Computed values

Crystal	Space group	System	Functional	Result
cubic MgCoMn₂	F4̄3m	keeping the Mn₂CoAl lattice	PBEsol+DMFT	largest screened d-shell local moment in the paramagnetic phase 1.878 μ_B; maximum instantaneous local moment of a d shell 2.605 μ_B; quasiparticle mass renormalization 3.311
Ta2MoPd9	P4/mmm	+3.6% biaxial strain in the (001) plane	PBEsol+DMFT	largest screened d-shell local moment in the paramagnetic phase 3.185 μ_B; maximum instantaneous local moment of a d shell 3.452 μ_B
cubic TaPdF₆	Fm3̄m	at 6 GPa	PBEsol+DMFT	largest screened d-shell local moment in the paramagnetic phase 0.960 μ_B; maximum instantaneous local moment of a d shell 1.008 μ_B
monoclinic MoPtO₄	P2/c	-	PBEsol+DMFT	largest screened d-shell local moment in the paramagnetic phase 0.287 μ_B; maximum instantaneous local moment of a d shell 1.655 μ_B; quasiparticle mass renormalization 1.208
triclinic Ta₂NiCl₁₂	P1̄	uniaxial ε_[100] = -3.6%, ε_⊥ = 0	PBEsol+DMFT	largest screened d-shell local moment in the paramagnetic phase 1.859 μ_B; maximum instantaneous local moment of a d shell 1.900 μ_B
orthorhombic PdZrSi	Pnma	at 4 GPa	PBEsol+DMFT	largest screened d-shell local moment in the paramagnetic phase 0.000 μ_B; maximum instantaneous local moment of a d shell 0.798 μ_B; quasiparticle mass renormalization 1.008
orthorhombic GaRuIn	Cmcm	-	PBEsol+DMFT	largest screened d-shell local moment in the paramagnetic phase 0.134 μ_B; maximum instantaneous local moment of a d shell 1.465 μ_B; quasiparticle mass renormalization 1.167
tetragonal PbRuBa₂S₆	P4/mmm	at 4 GPa	PBEsol+DMFT	largest screened d-shell local moment in the paramagnetic phase 1.666 μ_B; maximum instantaneous local moment of a d shell 2.131 μ_B
W2MoS2Se2Te2	P3m1	-3% biaxial strain in the (0001) plane	PBEsol+DMFT	largest screened d-shell local moment in the paramagnetic phase 0.000 μ_B; maximum instantaneous local moment of a d shell 1.755 μ_B; quasiparticle mass renormalization 1.013
monoclinic Cu₂Pd₇	C2/m	-	PBEsol+DMFT	largest screened d-shell local moment in the paramagnetic phase 0.116 μ_B; maximum instantaneous local moment of a d shell 0.701 μ_B; quasiparticle mass renormalization 1.156
alpha-NiMoO4	C2/m	+2.4% biaxial strain in the (001) plane	PBEsol+DMFT	largest screened d-shell local moment in the paramagnetic phase 1.855 μ_B; maximum instantaneous local moment of a d shell 1.902 μ_B
hexagonal Ga₂Mo₂C	P6₃/mmc	-	PBEsol+DMFT	largest screened d-shell local moment in the paramagnetic phase 0.000 μ_B; maximum instantaneous local moment of a d shell 1.739 μ_B; quasiparticle mass renormalization 1.089
tetragonal CuFe₄Ta₅	P4/mmm	keeping the Hf₅Fe₄Cu lattice	PBEsol+DMFT	largest screened d-shell local moment in the paramagnetic phase 0.981 μ_B; maximum instantaneous local moment of a d shell 1.919 μ_B; quasiparticle mass renormalization 2.383
MnNiAg6	I4/mmm	at 12 GPa	PBEsol+DMFT	largest screened d-shell local moment in the paramagnetic phase 3.756 μ_B; maximum instantaneous local moment of a d shell 3.829 μ_B
hexagonal CuCo₃CaB	P6/mmm	biaxial ε_∥ = -0.75%, (0001) plane	PBEsol+DMFT	largest screened d-shell local moment in the paramagnetic phase 0.501 μ_B; maximum instantaneous local moment of a d shell 1.457 μ_B; quasiparticle mass renormalization 1.924
rhombohedral GeTiSe₃	R3̄	at 3 GPa	PBEsol+DMFT	largest screened d-shell local moment in the paramagnetic phase 0.378 μ_B; maximum instantaneous local moment of a d shell 1.554 μ_B; quasiparticle mass renormalization 1.405
tetragonal Mo₂B	I4/mcm	-	PBEsol+DMFT	largest screened d-shell local moment in the paramagnetic phase 0.053 μ_B; maximum instantaneous local moment of a d shell 1.735 μ_B; quasiparticle mass renormalization 1.095
monoclinic Nb₂PdO₆	C2/m	keeping the CuNb₂O₆ lattice	PBEsol+DMFT	largest screened d-shell local moment in the paramagnetic phase 1.624 μ_B; maximum instantaneous local moment of a d shell 1.735 μ_B
MnN	I4/mmm	-1% biaxial strain in the (001) plane	PBEsol+DMFT	largest screened d-shell local moment in the paramagnetic phase 3.158 μ_B; maximum instantaneous local moment of a d shell 3.435 μ_B
cubic MnCrHf₂	Fm3̄m	uniaxial ε_[111] = -3%, ε_⊥ = 0	PBEsol+DMFT	largest screened d-shell local moment in the paramagnetic phase 1.687 μ_B; maximum instantaneous local moment of a d shell 2.476 μ_B; quasiparticle mass renormalization 2.436
cubic CoRhMnSi	F4̄3m	ε_biax = -3% in the (001) plane, all other strains zero	PBEsol+DMFT	largest screened d-shell local moment in the paramagnetic phase 3.464 μ_B; maximum instantaneous local moment of a d shell 3.633 μ_B
CrPd3As2	Ibam	-	PBEsol+DMFT	largest screened d-shell local moment in the paramagnetic phase 2.025 μ_B; maximum instantaneous local moment of a d shell 2.777 μ_B
hexagonal Pd₃V	P6₃/mmc	biaxial ε_∥ = -0.75%, (0001) plane	PBEsol+DMFT	largest screened d-shell local moment in the paramagnetic phase 1.224 μ_B; maximum instantaneous local moment of a d shell 2.235 μ_B; quasiparticle mass renormalization 2.009
Rh3NiGa2	P-3m1	-	PBEsol+DMFT	largest screened d-shell local moment in the paramagnetic phase 0.585 μ_B; maximum instantaneous local moment of a d shell 1.190 μ_B; quasiparticle mass renormalization 1.837
trigonal BiInCuCo₃	P3m1	-	PBEsol+DMFT	largest screened d-shell local moment in the paramagnetic phase 0.424 μ_B; maximum instantaneous local moment of a d shell 1.415 μ_B; quasiparticle mass renormalization 1.764
LiNbO3-type TiZnO₃	-	-	PBEsol+DMFT	largest screened d-shell local moment in the paramagnetic phase 0.031 μ_B; maximum instantaneous local moment of a d shell 1.169 μ_B
SrCuSe2	Cmcm	-2.4% biaxial strain in the (001) plane	PBEsol+DMFT	largest screened d-shell local moment in the paramagnetic phase 0.000 μ_B; maximum instantaneous local moment of a d shell 0.428 μ_B; quasiparticle mass renormalization 1.006
VO₂(R)	-	applied [110]–[001] shear of +2.4%	PBEsol+DMFT	largest screened d-shell local moment in the paramagnetic phase 0.676 μ_B; maximum instantaneous local moment of a d shell 1.581 μ_B; quasiparticle mass renormalization 2.044
orthorhombic Pd₅Ni₅Fe₂	Pmmm	33% unlike-species pairs, Pmmm ordering	PBEsol+DMFT	largest screened d-shell local moment in the paramagnetic phase 2.975 μ_B; maximum instantaneous local moment of a d shell 3.082 μ_B
orthorhombic CuCo₃	Pmmn	-	PBEsol+DMFT	largest screened d-shell local moment in the paramagnetic phase 0.950 μ_B; maximum instantaneous local moment of a d shell 1.634 μ_B; quasiparticle mass renormalization 2.626
VMnPt4Al2	P4mm	+1.5% shear strain between [100] and [001]	PBEsol+DMFT	largest screened d-shell local moment in the paramagnetic phase 3.608 μ_B; maximum instantaneous local moment of a d shell 3.747 μ_B
rhombohedral Pt₄Ti₃Mg	R3̄m	keeping the MgTi₃Co₄ lattice	PBEsol+DMFT	largest screened d-shell local moment in the paramagnetic phase 0.178 μ_B; maximum instantaneous local moment of a d shell 1.634 μ_B; quasiparticle mass renormalization 1.119